Simulation summary

According to r2SCAN+rVV10 with HSE06 band edges, Ba on Cs's site in CsCdAsSe3 (space group P21/c) has a zero phonon line (electron capture at charge 0) of 1.50 eV, a relaxation energy (electron capture at charge 0) of 0.76 eV, a mean phonon energy (electron capture at charge 0) of 17 meV, a lower bound on the Huang Rhys factor (electron capture at charge 0) of 44.0, a classical barrier to nonradiative capture (electron capture at charge 0) of 0.19 eV and an emission peak if radiative (electron capture at charge 0) of 0.75 eV.

According to r2SCAN with HSE06 band edges, Zr incorporated on the Lu sublattice (Zr_Lu) in scheelite lutetium orthovanadate (remark: further charges may be stable) has a zero phonon line (hole capture at charge 0) of 3.34 eV, a relaxation energy (hole capture at charge 0) of 0.77 eV, a mean phonon energy (hole capture at charge 0) of 82 meV, a lower bound on the Huang Rhys factor (hole capture at charge 0) of 9.4, a classical barrier to nonradiative capture (hole capture at charge 0) of 2.15 eV and an emission peak if radiative (hole capture at charge 0) of 2.57 eV.

At the PBE0 level, the Al-Ge pair (Al_Si–Ge_Si) in β-silicon nitride shows a transition level above valence band (0/-1) of 0.96 eV.

According to r²SCAN, the (01-15) surface of CaAg2(CO3)2 (space group R-3) (ending in O over O and O, from the bulk band edges) has an electron affinity of 3.61 eV.